Computed values

Within r2SCAN+rVV10, CaNpCl6 (calcium neptunium chloride) [R-3, rhombohedral] is found to have a magnetisation of 0.16 T. Ag3Mo2O8 (silver molybdenum oxide) [Cmce, orthorhombic] was studied in r2SCAN, where its magnetisation equals 0.060 T and its spin polarisation at Fermi level equals -91 %. Within r2SCAN, MnRh5Se8 (manganese rhodium selenide) [F-43m, cubic] is found to have a magnetisation of 0.082 T. Within r2SCAN, the V-Mn-Al compound V3Mn2Al [P4mm, tetragonal] is found to have a magnetisation of 0.38 T and a spin polarisation at Fermi level of 10 %. K2CoV2O7 (potassium cobalt vanadium oxide) [P-42_1m, tetragonal] was studied in r2SCAN+U, where its magnetisation equals 0.18 T. RbK3Pt2As2 (rubidium potassium platinum arsenide) [Pm, monoclinic] was studied in r2SCAN+rVV10, where its magnetisation equals 0.053 T and its spin polarisation at Fermi level equals -37 %. the Ba-Ca-Ga compound BaCa2Ga2 [C2/m, monoclinic] was studied in r2SCAN, where its magnetisation equals 0.032 T and its spin polarisation at Fermi level equals 8 %. Within r2SCAN+rVV10, La3IrSb (lanthanum iridium antimonide) [Pnma, orthorhombic] is found to have a magnetisation of 0.032 T and a spin polarisation at Fermi level of 17 %. Within r2SCAN+rVV10, Tl3U3ZrS8 (thallium uranium zirconium sulfide) [R-3m, rhombohedral] is found to have a magnetisation of 0.26 T and a spin polarisation at Fermi level of 92 %. Sc10Ga3Sb3 (scandium gallium antimonide) [P-62m, hexagonal] was studied in r2SCAN, where its magnetisation equals 0.025 T and its spin polarisation at Fermi level equals -9 %. Within r2SCAN, the Ni-Pd-Pt compound NiPd7Pt4 [P-3m1, trigonal] is found to have a magnetisation of 0.062 T and a spin polarisation at Fermi level of -29 %. Within r2SCAN, the V-Fe-Ni-Al compound VFeNiAl [F-43m, cubic] is found to have a magnetisation of 0.49 T and a spin polarisation at Fermi level of 100 %.